Calculated properties

[PBEsol] monoclinic Ga₃ScO₆ (Cm, no. 8), +1% biaxial strain in the (001) plane: strain energy Es = 1.116 meV/atom, average in-plane stress (tensile positive) = 1.926 GPa
[TPSS] AlGa3O6 (Cm), +2% biaxial strain in the (010) plane: direction-averaged hole mass mh (harmonic mean) = 3.382 m_e
[r2SCAN] orthorhombic In₃GaP₃Bi (Pmm2, no. 25): electronic DOS in a window of about ±0.2 eV centered on the Fermi energy = 0.032 states/eV per atom
[LDA] Ni3Ag2CuSn2 (Pmm2): electronic DOS in a window of about ±0.2 eV centered on the Fermi energy = 0.502 states/eV per atom
[GFN1-xTB (tight binding)] MoWSe₄, two-dimensional structure, -0.8% biaxial strain in its plane: conduction-band effective mass = 0.64 m_e
[PBEsol] rhombohedral Zn₂STe (R3m, no. 160): volume per atom = 23.5 A^3/atom
[r2SCAN] tetragonal TaBiPb₂O₆ (P4/mmm, no. 123): volume per atom = 15.3 A^3/atom
[r²SCAN+rVV10] rhombohedral Si₅C₄Ge (R3m, no. 160): electronic DOS in a window of about ±0.2 eV centered on the Fermi energy = 0.167 states/eV per atom
[PBEsol] monoclinic VCo₂Li₃O₆ (C2/m, no. 12), -1% uniaxial strain along [010]: maximum first-shell V–neighbour separation r_max = 1.975 Å, avg. transverse strain εT = 0.256 %
[rigid-ion Morse (force field)] GeSnSi2O8 (P3): volume per atom = 19.1 A^3/atom
[PBEsol] 10H-SiC (P3m1), -1.2% uniaxial strain along [0001]: unit-cell parameter a = 3.088 Å, lattice constant c = 24.93 Å, density = 3.235 g/cm³, average nearest-neighbor distance = 1.879 Å, shortest C–neighbor distance in the first coordination shell = 1.876 Å, maximum first-shell C–neighbour separation r_max = 1.887 Å; vs measured: unstrained SiC (10H, P3m1): a = 3.08, c = 25.18 Å; unstrained SiC (phase not stated): density 3.21 g/cm³ (pore-free)
[PBEsol] rhombohedral Al₅As₄Sb (R3m, no. 160), -0.8% uniaxial strain along [0001]: unit-cell parameter a = 4.092 Å, lattice constant c = 49.70 Å, density = 3.845 g/cm³, average nearest-neighbor distance = 2.469 Å, shortest As–neighbor distance in the first coordination shell = 2.449 Å, maximum first-shell As–neighbour separation r_max = 2.485 Å
[PBE+D3(BJ)] AuGaSSe (Cm), +1% biaxial strain in the (001) plane: volume per atom = 21.5 A^3/atom
[r²SCAN+rVV10] trigonal PbSiN₂ (P3m1, no. 156), +0.5% biaxial strain in the (0001) plane (remark: doubtful): conduction-band effective mass = 0.60 m_e
[WC] rhombohedral HgK₄CS (R3m, no. 160), -2% biaxial strain in the (0001) plane: calculated smallest direct gap = 0.446 eV
[r²SCANh] triclinic SnGeSeS₃ (P1, no. 1), -0.5% uniaxial strain along [001]: calculated band-gap energy = 2.81 eV